Computed values

Calculations on an O₂Si≡Si• centre near the SiO₂/Si(111) interface (1.4 Å into the amorphous SiO2 from interface 1, total charge 0, reaction: Si-H + H2O → Si-OH + H2) with DFT-r2SCAN (remark: one path at one site in one model; only H's modes are counted; not checked against measurements) yield a zero-point correction to the forward barrier (with hydrogen) of -0.147 eV, a zero-point correction to the forward barrier (with deuterium) of -0.104 eV, a zero-point correction to the reverse barrier (with hydrogen) of -0.006 eV, a zero-point correction to the reverse barrier (with deuterium) of -0.004 eV, a zero-point correction to the reaction energy (with hydrogen) of -0.141 eV and a zero-point correction to the reaction energy (with deuterium) of -0.100 eV. Calculations on a Si dangling bond (backed by three Si, a centre of the Pb family) near the interface of SiO₂ layer on Si₀.₇₅Ge₀.₂₅(110) strained to match silicon in-plane (0.7 Å into the Si0.75Ge0.25 from interface 2, total charge 0, reaction: Si• + H2O → Si-OH + H) with DFT-r2SCAN (remark: one path at one site in one model; the bonds that change differ from those named; the released atom ends up bonded, not free; the products have a lower arrangement; only H's modes are counted; not checked against measurements) yield a zero-point correction to the forward barrier (with hydrogen) of -0.211 eV, a zero-point correction to the forward barrier (with deuterium) of -0.149 eV, a zero-point correction to the reverse barrier (with hydrogen) of -0.072 eV, a zero-point correction to the reverse barrier (with deuterium) of -0.051 eV, a zero-point correction to the reaction energy (with hydrogen) of -0.139 eV and a zero-point correction to the reaction energy (with deuterium) of -0.098 eV. Calculations on a regular Ga-O bond near the interface of Al2O3 on GaN(0001) (0.1 Å into the amorphous Al2O3 from interface 1, the Ga face, (0001), of GaN against Al2O3, total charge 0, reaction: among the atoms of Ga-O + HF, a step that breaks Ga-O, Al-F, O-H and Al-F and forms Ga-F, O-H, O-Al and O-Al) with DFT-r2SCAN (remark: one path at one site in one model; a more direct path may be much lower; only H's modes are counted; not checked against measurements) yield a zero-point correction to the forward barrier (with hydrogen) of -0.068 eV, a zero-point correction to the forward barrier (with deuterium) of -0.048 eV, a zero-point correction to the reverse barrier (with hydrogen) of -0.064 eV, a zero-point correction to the reverse barrier (with deuterium) of -0.045 eV, a zero-point correction to the reaction energy (with hydrogen) of -0.003 eV and a zero-point correction to the reaction energy (with deuterium) of -0.002 eV. Calculations on a missing O atom near the interface of Al-doped HfO₂/SiO₂ on an Si(001) substrate (2.3 Å into the amorphous SiO2 from interface 2, the first interface of SiO2 with HfO2, total charge 0, reaction: Si-Si + H2 → Si-H + H-Si) with DFT-r2SCAN (remark: one path at one site in one model; only H's modes are counted; not checked against measurements) yield a zero-point correction to the forward barrier (with hydrogen) of 0.016 eV, a zero-point correction to the forward barrier (with deuterium) of 0.012 eV, a zero-point correction to the reverse barrier (with hydrogen) of -0.119 eV, a zero-point correction to the reverse barrier (with deuterium) of -0.084 eV, a zero-point correction to the reaction energy (with hydrogen) of 0.136 eV and a zero-point correction to the reaction energy (with deuterium) of 0.096 eV.